Calculated properties

r2SCAN predicts that Ta₈Ir (112̄0) (R3̄) has a γ_surf of 2.95 J m⁻².
r2SCAN predicts that the (001) surface of HfCo2Al5 (I4/mmm) has a γ_surf of 1.84 J m⁻².
r2SCAN gives the (11-20) surface of Zr6AuBi2 (P-62m) a γ_surf of 1.48 J m⁻².
r2SCAN gives MgZnSn (210) (F4̄3m) a γ_surf of 0.80 J m⁻².
r²SCAN+rVV10 gives Bi₄SnS₇ (101̄2) (P3̄m1) (remark: perhaps lowered by a distortion) a γ_surf of 0.37 J m⁻².
PBEsol gives Ta₃Ge₂ (100) (P4/mbm) a γ_surf of 2.05 J m⁻².
r2SCAN predicts that Co₃Si (202̄1) (P6₃/mmc) has a γ_surf of 2.02 J m⁻².
r2SCAN predicts that UMoSi (112) (Pnma) has a γ_surf of 1.91 J m⁻².